G0W0@ωB97X-D3(BJ)//ωB97X-D3(BJ) run on gaseous SnH2(NHMe2), name: (dimethylamine)dihydridotin (remark: not checked against measurements) finished: binding energy of occupied level 2, counted from the highest, with levels of like energy grouped = 9.9 eV, binding energy of occupied level 3, counted from the highest, with levels of like energy grouped = 11.0 eV, binding energy of occupied level 4, counted from the highest, with levels of like energy grouped = 14.2 eV, binding energy of occupied level 5, counted from the highest, with levels of like energy grouped = 14.6 eV, binding energy of occupied level 6, counted from the highest, with levels of like energy grouped = 15.0 eV, binding energy of occupied level 7, counted from the highest, with levels of like energy grouped = 16.3 eV
PBEsol on r2SCAN+rVV10 geometries run on a shorted capacitor of wurtzite Al0.67Sc0.33N (0001) between Mo(110) electrodes, 8 cation planes thick, ordered alloy with zigzag chains of the rarer cation, bcc Mo strained to fit the film, abrupt single-domain model, with Hf in place of all the outermost cations at its top interface, polarized away from the top interface (remark: not checked against measurements) finished: Φ_n(top interface) − Φ_n(stoichiometric top interface) = -0.09 eV
r2SCAN+rVV10 run on amorphous ZrSiO4, reaction Si-O + NH3 → Si-NH2 + H-O of one molecule with one Si-O bond, at one 1.68 Å bond picked for a low product, with the attacked Si bonded to 4 O, and the leaving O to 1 Si and 2 Zr at angles of 101° and 129° to the bond, with the molecule beside it, before it reacts (remark: a learned potential made the glass; other bonds change too) finished: q_Bader(attacked Si) = 3.22 e, q_Bader(leaving O) = -1.47 e, QTAIM charge of the molecule's N atom = -1.29 e, partial charge (Bader) on the transferred H = 0.46 e
HISS run on m-hafnia, Al incorporated on the Hf sublattice adjacent to Al incorporated on the Hf sublattice, total spin moment of 1 μB in the -1 charge state and 0 μB in the -2 charge state, with a metastable structure in the -1 charge state (remark: one charge is never the lowest (negative U); such values missed their lab check) finished: relaxation energy in charge state -1, from the equilibrium geometry of charge state -2 = 1.29 eV, mean number of phonons emitted (Huang–Rhys factor) on relaxing in charge state -1 from the charge -2 geometry = 36, ħω_eff, charge state q = -1, along the -1/-2 configuration coordinate = 31 meV, relaxation energy in charge state -2, from the equilibrium geometry of charge state -1 = 1.49 eV, mean number of phonons emitted (Huang–Rhys factor) on relaxing in charge state -2 from the charge -1 geometry = 39, ħω_eff, charge state q = -2, along the -1/-2 configuration coordinate = 34 meV
PBEsol ΔSCF on r2SCAN+rVV10 geometries run on a-SiO2 functionalized with OH at 4.1 groups/nm², Si atom (in CH4Si; bonded to H and C, and to 2 O of the surface) of the adsorbed product of the step O-H* + O-SiH2Me* → (O)2SiHMe* + H2 (earlier: SiH3Me binds at O-H and loses H as H2), θ = 0.69 nm⁻² (remark: its lab check passed, but had no case like this; one small patch, and a learned potential made the glass; the surface is metastable, as it has a lower form; the product may have lower forms) finished: E_B(Si 2p3/2) (adsorbate-free surface E_vac = 0, calibrated to one experimental line) = 107.78 eV, ΔE_B(Si 2p3/2) relative to the substrate line = -0.81 eV
LAK on r2SCAN geometries run on a-GaZnO (Ga:Zn = 2:1), O atom (of a hydroxyl; neighbours Ga at 1.84 Å (which has 4 O), Ga at 1.93 Å (5 O); H at 1.008 Å; 1.01 Å from the defect) at interstitial H (charge +1; as a hydroxyl; nearest metals Ga at 2.3 Å, Ga at 2.5 Å, Ga at 2.5 Å, Ga at 2.7 Å and Zn at 2.8 Å) (remark: such values missed their lab check; a learned potential made the glass; includes a lasting rearrangement of the glass) finished: C_Q(¹⁷O) = 6.10 MHz, asymmetry η_Q of the quadrupole coupling tensor = 0.52
DFT (r2SCAN) run on α-aluminum oxide (R-3c), La incorporated on the Al sublattice adjacent to Zr incorporated on the Al sublattice, lowest-energy configuration for each charge state (remark: not checked against measurements) finished: (+/0) defect level above the top of the valence band = 5.31 eV, dε(+1/0)/dP, referenced to the VBM = 11 meV/GPa, d(E_C − E_T)/dp, +1/0 level = 38 meV/GPa
DD-r2SCAN + one-dimensional multiphonon theory with HSE06 coupling run on 4H-silicon carbide, P incorporated on the Si sublattice adjacent to a Si vacancy, hexagonal and quasi-cubic Si sites, net spin 2 μB at charge +1 and 3 μB at charge 0, metastable configuration at charge +1 (remark: the same atoms are lower as another defect; may be a broken-symmetry spin state; the spin is unsure; such values missed their lab check badly, and real capture can be far faster) finished: direct MPE hole capture cross section at 300 K (initial charge 0) = 1.3e-17 cm²
HSE06 ΔSCF on r2SCAN+rVV10 geometries run on clean (10-10)-oriented AlN surface, surface Al atom (bonded to 3 N, and to I of the adsorbate; 0.1 Å below the adsorbate-free surface's top heavy atom) beside reacted SiH2I2 (split into H2ISi (on Al and N) and I (on Al)), θ = 1.08 nm⁻² (remark: its lab check passed, but had no case like this; its calibration, in a metal, may not carry over; other products may be lower) finished: E_B(Al 2p3/2) (adsorbate-free surface E_vac = 0, calibrated to one experimental line) = 77.71 eV
RPBE//rev-vdW-DF2 run on cyclo[C(CHCH3)CHCHCHCH] adsorbate on the Al-terminated (10-11) surface of Ni2Al3 (remark: the same calculation in rev-vdW-DF2 missed its lab check on binding energies) finished: adsorption free energy in the harmonic approximation at 200 °C and 10 Pa = -0.16 eV, adsorption free energy in the harmonic approximation at 300 °C and 10 Pa = 0.13 eV, adsorption free energy in the harmonic approximation at 400 °C and 10 Pa = 0.42 eV
r2SCAN ΔSCF on HSE06 geometries run on film of Hf0.5Zr0.5O2 on SiO2-covered Si(001), Hf atom (bonded to 5 O at 1.91 to 2.18 Å; 3.5 Å from the defect's centre; 2.8 Å into the amorphous Hf0.5Zr0.5O2 from the SiO2/Hf0.5Zr0.5O2 interface nearest the channel's lower face) at interstitial H (charge +1; 1.0 Å into the amorphous Hf0.5Zr0.5O2 from the SiO2/Hf0.5Zr0.5O2 interface nearest the channel's lower face) in a stack (remark: atoms' shifts narrowly missed their lab check; one small model of the interface; without the defect, a final state kept from drawing electrons into an empty level; a final state kept from drawing electrons into an empty level; the frozen core made Hf's shifts 21% too large in test molecules) finished: defect-induced shift in the Hf 4f binding energy of the same atom = 0.19 eV
HSE06-D3(BJ)//r2SCAN+rVV10 with a ωB97M-V cluster correction run on slab of Si(110) whose top-layer atoms are each capped with one F, etch step (*Si)(*SiF)SiF2 + HCl(g) → (*Si)SiClF2 + *SiHF (HCl breaking the Si-Si chain bond; once the site has reacted with 1 F2), 1.25 nm² slab model (remark: not checked against measurements) finished: E_ads = E(surface + reactant) − E(surface) − E(reactant) = -0.25 eV, relative energy of the product (separated reactants = 0) = -0.48 eV
ωB97M-V/SMD//B3LYP-D4 run on second intermediate in the aqueous cleavage of the Si-Si bond of SiF3-SiH3 (a cluster model of silicon) by F⁻ with NH4⁺, 3 further explicit waters, etchant at 1 mol/L, its parts already together, associative path; at this point: adduct finished: WBI(Si–Si_leaving) = 0.84, central Si atomic charge (IAO) = 1.68 e, q_IAO(leaving Si) = 0.22 e, Si-O WBO (newly formed bond) = 0.31
DD-RSH-CAM run on 3R-MoS2 (R3m), interstitial K (remark: a lower state may be missing; this method missed its lab check) finished: highest stable charge state = 1 e, q_min (lowest stable charge state) = 0.00 e
ωB97M-V//ωB97X-D3(BJ) run on product complex of the gas-phase abstraction Ru(CH2CHCHCH2)(PhEt) + O → Ru(cyclo[C(CHCH3)CHCHCHCHCH])(CH2CHCHCH2) + OH, triplet; PhEt: ethylbenzene (remark: not checked against measurements) finished: ΔH(298 K) relative to separated reactants = -248.9 kJ mol⁻¹
hybrid DFT (HSE06) run on beta-Si3N4 (P63/m), Ge on Si's site next to Ge on Si's site, charge -1, spin 1/2, about C1 symmetry, nucleus: Si with 4 N at 1.66 to 1.74 Å, 3.07 Å from the atom with the most spin (remark: this charge is never the stable one) finished: site spin magnetisation (Voronoi-cell integration) = 0.030 electrons, local s-channel spin population (PAW-sphere projection) = 0.004 electrons, spin-up minus spin-down p occupation in the atom's PAW sphere = 0.010 electrons, atomic d spin population ρ_d (PAW sphere) = 0.008 electrons
RPBE on r2SCAN geometries run on cubic NbC (niobium monocarbide) (Fm-3m), vacancy-mediated migration of Na, occupying the Nb lattice site, associated with a missing Nb atom (remark: not checked against measurements; the ideal crystal is unstable in this method; an upper bound; activation energies built on it missed their lab check) finished: activation energy for migration in three dimensions = 4.13 eV, energy of the highest solute–vacancy exchange transition state above the lowest-energy solute–vacancy pair = 2.55 eV
PBEsol on r2SCAN geometries run on TaN (P-62m), Be on Ta's site, the lowest of the inequivalent sites (remark: not checked against measurements; may not be converged with the cell's size) finished: Be impurity formation energy, referenced to bulk Be and bulk Ta = 2.17 eV
HSE06 on r2SCAN geometries run on amorphous In-Ga oxide (In:Ga = 1:5), O atom (bonded to 3 Ga; 3.42 Å from the defect) at an O vacancy holding one H (charge -1; as H on metal; the missing O was bonded to 3 Ga; nearest metals Ga at 1.7 Å, Ga at 1.8 Å, Ga at 2.2 Å, In at 3.2 Å and Ga at 3.4 Å) (remark: such values missed their lab check; a learned potential made the glass; metals trap two of the electrons, and in HSE06 such forms are almost never as stable as charge +1) finished: C_Q(¹⁷O) = 5.17 MHz
r2SCAN+rVV10 run on bare Ir(111) surface, band of the symmetric C-H stretch of CH3 bonded to Si (3 modes per cell) at the reacting site before the step Cl* + SiMe3* → SiMe3Cl (earlier: SiMe3Cl dissociates at its bond to Cl), A_cell = 1.0 nm² (remark: not checked against measurements) finished: infrared band strength per cell for out-of-plane polarisation = 0.4 km/mol
LC-ωPBE-D3(BJ)/SMD//B3LYP-D4 run on Zr(OH)3-NH2 + H2O reaction (aq, Zr–N cleavage, cluster model of oxidized Zr nitride surface), neat H₂O, hydrolytic route, 3 added explicit H₂O (remark: this method missed its lab check; includes the metal's uptake of water; the metal may hold too few waters) finished: Gibbs free energy change from the separated reactants to the product complex at 25 °C = -90.1 kJ mol⁻¹
r2SCAN+rVV10 run on wurtzite MgO with 4 Zn on Mg sites in a 16-formula-unit supercell, single quasirandom atomic arrangement, relaxed to σ_ij = 0 (remark: not checked against measurements; the wurtzite cell's phonons weren't tested) finished: energy relative to rock salt = 110.0 meV per formula unit
RPBE//rev-vdW-DF2 run on reaction N2H4* → 2 NH2* on Ru(0001) precovered with 1.3 dmpd per nm², 1.59 nm² cell, dmpd: 2,4-dimethylpentadienyl (remark: not checked against measurements) finished: ΔE of reaction with adsorbates at infinite separation = -1.70 eV
r2SCAN+rVV10 with HSE06 band edges run on tetragonal MgSe2Zn (P-4m2), Ge incorporated on the Se sublattice, ordered alloy, under the most favorable growth conditions for the defect, Δμ_Ge = 0 eV and Δμ_Se = -1.66 eV relative to the elemental phases (remark: not checked against measurements) finished: formation energy at the VBM for charge state +2 = 1.05 eV, formation energy at the VBM for charge state +1 = 1.70 eV, formation energy at the VBM for charge state 0 = 2.62 eV, formation energy at the VBM for charge state -1 = 4.49 eV, formation energy at the VBM for charge state -2 = 7.46 eV, formation energy with the Fermi level at midgap = 2.62 eV